Computed values

MACE-MPA-0 (machine-learned potential) predicts that barium gold aluminum germanide (BaAuAlGe2) (I4mm, #107) has a bulk modulus K of 54 GPa.
GGA-PBEsol predicts that strontium bismuth oxide (Sr2Bi2O7) (Imma, #74) (uniaxial [001] strain of -2.4%) (remark: without LO-TO splitting) has a maximum zone-center phonon frequency (no LO-TO splitting) of 657 cm^-1.